{"formula": "Ni3Sn4", "sg": "No. 12", "case": "under 20 GPa", "xc": "hybrid DFT (HSE06)", "density of states N(E) averaged over approximately EF ± 0.2 eV [states/eV per atom]": 0.245}
{"formula": "ordered Hf0.75Ti0.25RhBi", "sg": "No. 215", "xc": "EV93", "hole effective mass mh* harmonically averaged over directions [m_0]": 0.360}
{"formula": "stannite Cu2ZnGeS4", "xc": "DFT (PBEsol)", "lowest optical phonon frequency at Γ (imaginary shown as negative) [cm⁻¹]": 80.22, "lattice thermal conductivity (κxx + κyy + κzz)/3 at 300 K [W/(m K)]": 11.87, "κph(300 K) perpendicular to the c axis [W/(m K)]": 12.21, "lattice thermal conductivity κL along c at 300 K [W/(m K)]": 11.19, "isotropic average of the lattice thermal conductivity tensor at 300 K in the absence of isotopic disorder [W/(m K)]": 12.08}
{"formula": "LiIn2AsTe2", "sg": "No. 119", "xc": "PET-OMAD-S (machine-learned potential)", "lowest optical phonon frequency at Γ (imaginary shown as negative) [cm⁻¹]": 45.15}
{"formula": "Nb3CrC4", "sg": "No. 221", "xc": "DFT (r2SCAN)", "unit-cell parameter a [angstrom]": 4.430, "crystal density [g/cm^3]": 7.237, "⟨dNN⟩ [angstrom]": 2.215, "shortest bond length from Nb to its first coordination sphere [angstrom]": 2.215, "longest Nb–neighbour distance in the first coordination sphere [angstrom]": 2.215}
{"formula": "BaMnSO", "sg": "No. 11", "case": "+2% equibiaxial strain in (010)", "xc": "r2SCAN+rVV10", "largest atomic spin magnetic moment [Bohr magnetons]": 3.883, "strain energy per atom [meV/atom]": 7.513, "mean in-plane normal stress in the tension-positive convention [GPa]": 2.885}
{"formula": "YAsO3", "sg": "R3m", "xc": "hybrid DFT (HSE06)", "calculated band-gap energy [eV]": 5.58}
{"formula": "YSbO3", "sg": "R3m", "xc": "DFT (r2SCAN)", "static dielectric constant ε0": 8.2}
{"formula": "BaPtGa", "sg": "No. 187", "xc": "DFT (LDA)", "density of states N(E) averaged over approximately EF ± 0.2 eV [states/eV per atom]": 0.717, "mean Fermi speed [10⁵ m/s]": 4.487}
{"formula": "AlB2N3", "sg": "No. 8", "case": "under 10 GPa", "xc": "DFT (LDA)", "volume [Å³ per atom]": 8.0}
{"formula": "W4S6TeSe", "sg": "Cm", "xc": "r2SCAN+D3(BJ)", "remark": "doubtful", "CBM effective mass [m_0]": 0.55}
{"formula": "chalcopyrite ZnSiN2", "xc": "SevenNet-l3i5 (machine-learned potential)", "volume [Å³ per atom]": 10.5}
{"formula": "Sc2Ni2Ge", "sg": "Immm", "xc": "PET-OMAD-S (machine-learned potential)", "remark": "without LO-TO splitting", "ω_max(Γ) [cm⁻¹]": 271}
{"formula": "Ta2Si", "sg": "No. 140", "case": "-1.2% strain applied along the [100] axis", "xc": "HISS", "density of states N(E) averaged over approximately EF ± 0.2 eV [states/eV per atom]": 0.342, "strain energy per atom [meV/atom]": 2.034, "uniaxial stress (+ tensile, − compressive) [GPa]": -3.221}
{"formula": "ordered Mg0.5Hg0.25Zn0.25Te", "sg": "No. 25", "case": "+0.8% equibiaxial strain in (100)", "xc": "hybrid DFT (HSE06)", "calculated band-gap energy [eV]": 1.72}
{"formula": "ordered Si0.25Ge0.75", "sg": "No. 160", "case": "-1.5% equibiaxial strain in (0001)", "xc": "Tersoff (force field)", "volume [Å³ per atom]": 21.4}
{"formula": "wurtzite InP", "sg": "No. 186", "case": "+1.5% strain along [1-100], no Poisson relaxation", "xc": "DFT (r2SCAN)", "strain energy per atom [meV/atom]": 2.109, "uniaxial stress (+ tensile, − compressive) [GPa]": 1.745}
{"formula": "YInCO", "sg": "No. 166", "xc": "DFT (LDA)", "remark": "doubtful: it includes the strain energy of another functional's geometry", "E_f [eV atom⁻¹]": -1.31}
{"formula": "La2Y2GePTe2", "sg": "No. 10", "xc": "WC", "density of states N(E) averaged over approximately EF ± 0.4 eV [states/eV per atom]": 0.303}
{"formula": "V2Ru3Cu", "sg": "No. 123", "xc": "hybrid DFT (HSE06)", "C33 [GPa]": 364.0, "C44 [GPa]": 114.7, "isotropic Poisson ratio (VRH)": 0.292, "longitudinal sound velocity vl (polycrystalline) [km/s]": 6.524, "transverse acoustic velocity vT in polycrystalline form [km/s]": 3.536, "ΘD (elastic) [K]": 499.8}
{"formula": "TiRu3", "sg": "No. 194", "xc": "DFT (r2SCAN)", "⟨dNN⟩ [angstrom]": 2.656, "unit-cell parameter a [angstrom]": 5.493, "length of lattice vector c [angstrom]": 4.282, "average Ru-site bond length (12 nearest neighbors) [angstrom]": 2.707}
{"formula": "brownmillerite-type Ca2Al2O5", "xc": "DFT (r2SCAN)", "lowest optical phonon frequency at Γ (imaginary shown as negative) [cm⁻¹]": 161.1, "average high-frequency dielectric constant": 3.209, "n_avg (long-wavelength limit, mean over directions)": 1.792}
{"formula": "Ti4InGeN2", "sg": "No. 187", "xc": "PET-OMat-S (machine-learned potential)", "volume [Å³ per atom]": 13.8}
{"formula": "In2H2IBr3", "sg": "No. 156", "case": "with the lattice vectors of Sc2H2IBr3", "xc": "rVV10", "calculated band-gap energy [eV]": 0.00}